{"formula": "Zn2SSe", "sg": "#11", "xc": "DFT (PBE)", "mean first-shell distance ⟨R⟩ for the Zn site [Å]": 2.826}